Computed values

* CsAlO2 (caesium aluminate) (Fd-3m, no. 227): r2SCANh, of the electrons alone, at long wavelengths birefringence 0.000, refractive index 1.734
* CdTiO3 (Pnma): r2SCANh, of the electrons alone, at long wavelengths birefringence 0.017, refractive index 2.419
* NbSb3O7 (P-1, no. 2): HSE06, of the electrons alone, at long wavelengths birefringence 0.137, refractive index 2.171
* HgSiO3 (P63/m, no. 176): r2SCAN0, of the electrons alone, at long wavelengths birefringence 0.199, refractive index 1.579